Crystal & Space group & Method & Energy at which direct absorption first reaches 1 per micrometre [eV] & Calculated excess of the optical onset over the energy gap [eV] & Energy at which direct absorption first reaches 10 per micrometre [eV] & α_dir(589 nm) [per μm] & Ideal solar cell efficiency for a 0.5 μm thick absorber with direct absorption only [%] \\
\hline
GaAs3O9 & Cc & r2SCAN shifted to the HSE06 gap & 5.16 & 0.55 & 5.79 & 0.00 & 0.0 \\
monoclinic B₆N₆H₁₀ & C2/c, no. 15 & r2SCAN+rVV10 shifted to the HSE06 gap & 5.79 & 0.20 & 5.83 & 0.00 & 0.0 \\
CTAS (Ca₃Al₃TaSi₂O₁₄) & - & r2SCAN shifted to the HSE06 gap & 6.52 & 0.09 & 6.52 & 0.00 & 0.0 \\
triclinic C₂₈H₂₂N₄O₂ & P1̄, no. 2 & r2SCAN+rVV10 shifted to the HSE06 gap & 3.50 & 0.02 & 3.50 & 0.00 & 1.1 \\
Rb3K3HgBr8 & R-3m & r2SCAN+rVV10 shifted to the HSE06 gap & 3.85 & 0.44 & 4.26 & 0.00 & 0.2 \\
Ga4B6O15 & R3 & r2SCAN shifted to the HSE06 gap & 6.97 & 0.35 & 8.12 & 0.00 & 0.0 \\
ZnNiTiO(PO4)2 & Pnma & r2SCAN+U shifted to the HSE06 gap & 4.89 & 0.11 & 5.36 & 0.00 & 0.0 \\
trigonal Ni₄B₂S₆O₂₅ & P3̄, no. 147 & r2SCAN+U shifted to the HSE06 gap & 5.72 & 0.18 & 5.98 & 0.00 & 0.0 \\
monoclinic K₃NpCl₇ & Cm, no. 8 & r2SCAN+rVV10 shifted to the HSE06 gap & 3.23 & 0.01 & 4.11 & 0.00 & 1.6 \\
Rb2(H3PO4)(SeO4) & Pc & r2SCAN shifted to the HSE06 gap & 7.09 & 0.67 & 7.61 & 0.00 & 0.0 \\
trigonal Ba₃NiGe₂O₈ & P3̄m1, no. 164 & r2SCAN+U shifted to the HSE06 gap & 5.29 & 0.11 & 5.76 & 0.00 & 0.0 \\
orthorhombic AuGaS₂ & Fdd2, no. 43 & r2SCAN shifted to the HSE06 gap & 3.03 & 0.44 & 3.52 & 0.00 & 3.5 \\
triclinic C₁₄H₉MnO₇ & P1̄, no. 2 & r2SCAN+rVV10 shifted to the HSE06 gap & 3.74 & 0.02 & 3.76 & 0.00 & 0.4 \\
C2H4N8O6 & P-1 & r2SCAN+rVV10 shifted to the HSE06 gap & 4.36 & 0.04 & 4.56 & 0.00 & 0.0 \\
tetragonal Cs₂UBr₂Cl₄ & I4/mmm, no. 139 & r2SCAN+U shifted to the HSE06 gap & 4.25 & 1.06 & 5.56 & 0.00 & 0.4 \\
orthorhombic C₅H₅NOS & Pna2₁, no. 33 & r2SCAN+rVV10 shifted to the HSE06 gap & 4.09 & 0.13 & 4.14 & 0.00 & 0.0 \\
C2H16N2Na4O16P4Zn & P-1 & r2SCAN+rVV10 shifted to the HSE06 gap & 7.48 & 0.83 & 8.14 & 0.00 & 0.0 \\
rhombohedral NaAgF₆ & R3̄, no. 148 & r2SCAN shifted to the HSE06 gap & 3.73 & 0.05 & 3.93 & 0.00 & 0.5 \\
rhombohedral TlY(BO₃)₂ & R3̄, no. 148 & r2SCAN shifted to the HSE06 gap & 4.63 & 0.69 & 4.91 & 0.00 & 0.0 \\
trigonal MnScInBr₆ & P312, no. 149 & r2SCAN+U+rVV10 shifted to the HSE06 gap & 3.18 & 0.20 & 3.29 & 0.00 & 2.8 \\
tetragonal CsCa₂Cr₂H₁₁ & I4/mmm, no. 139 & r2SCAN shifted to the HSE06 gap & 4.80 & 0.41 & 4.90 & 0.00 & 0.0 \\
monoclinic Cs₆AgBr₅ & C2/m, no. 12 & r2SCAN+rVV10 shifted to the HSE06 gap & 3.14 & 0.03 & 3.23 & 0.00 & 3.1 \\
monoclinic C₄H₁₆In₂N₂Sb₂Se₇ & C2/c, no. 15 & r2SCAN+rVV10 shifted to the HSE06 gap & 3.18 & 0.19 & 3.46 & 0.00 & 3.0 \\
triclinic PdS₂Cl₆ & P1̄, no. 2 & r2SCAN+rVV10 shifted to the HSE06 gap & 3.17 & 0.34 & 3.40 & 0.00 & 4.1 \\
triclinic C₁₁H₁₀N₂O₂S₂ & P1̄, no. 2 & r2SCAN+rVV10 shifted to the HSE06 gap & 3.37 & 0.11 & 3.45 & 0.00 & 1.8 \\
KBiMnCl6 & P-31c & r2SCAN+U+rVV10 shifted to the HSE06 gap & 4.78 & 0.04 & 5.04 & 0.00 & 0.0 \\
tetragonal Tl₂CaCdF₆ & P4/mmm, no. 123 & r2SCAN shifted to the HSE06 gap & 5.50 & 0.03 & 5.74 & 0.00 & 0.0 \\
monoclinic CuTeF₆ & C2/c, no. 15 & r2SCAN shifted to the HSE06 gap & 3.18 & 0.10 & 3.18 & 0.00 & 2.8 \\
tetragonal Li₂SrGeS₄ & I4̄2m, no. 121 & r2SCAN shifted to the HSE06 gap & 4.31 & 1.06 & 4.74 & 0.00 & 0.1 \\
hexagonal K₆ZnS₄ & P6₃mc, no. 186 & r2SCAN+rVV10 shifted to the HSE06 gap & 3.07 & 0.08 & 3.85 & 0.00 & 4.0 \\
CsTi(SO4)2 & P-1 & r2SCAN+U shifted to the HSE06 gap & 3.11 & 0.11 & 5.60 & 0.00 & 1.9 \\
monoclinic C₅H₄CuN₂O₄ & P2₁/c, no. 14 & r2SCAN+rVV10 shifted to the HSE06 gap & 3.83 & 0.01 & 4.63 & 0.00 & 0.2 \\